Computed values

DFT-HSE06 gives vanadium (V, which isn't a vacancy) on Ti's site in tetragonal PbTiO3 [P4mm] (with the pure elements as reservoirs) (remark: a hybrid suits this metal reservoir poorly; not checked against measurements) a formation energy ΔE_f with the Fermi level at the center of the bandgap of 1.70 eV, an equilibrium charge state for a mid-gap Fermi level of 0.00 e, a defect formation energy of the +1 charge state for E_F at the valence band edge of 0.66 eV, a defect formation energy of the 0 charge state for E_F at the valence band edge of 1.70 eV and a defect formation energy of the -1 charge state for E_F at the valence band edge of 4.08 eV.
r2SCAN+rVV10 with HSE06 band edges predicts that Sn on Bi's site in BiSbTe3 [P2/m] (an ordered alloy, with the pure elements as reservoirs) (remark: an unsure finite-size correction; not checked against measurements) has a formation energy ΔE_f with the Fermi level at the center of the bandgap of 0.01 eV and an equilibrium charge state for a mid-gap Fermi level of -1 e.
r2SCAN+rVV10 with HSE06 band edges gives the point defect Er_Sb in stibnite Sb2S3 (Wyckoff position 4c, 5-fold coordinated by S, mean distance 2.70 Å, elemental reservoirs) (remark: a lower state may be missing; the guest's 4f shell is frozen; not checked against measurements) a formation energy ΔE_f with the Fermi level at the center of the bandgap of -4.79 eV and an equilibrium charge state for a mid-gap Fermi level of 0.00 e.
rev-vdW-DF2 with HSE06 band edges gives Mo on Al's site in GaAlSb2 [P-4m2] (an ordered alloy, with the pure elements as reservoirs) (remark: not checked against measurements) a formation energy ΔE_f with the Fermi level at the center of the bandgap of 3.29 eV and an equilibrium charge state for a mid-gap Fermi level of 1 e.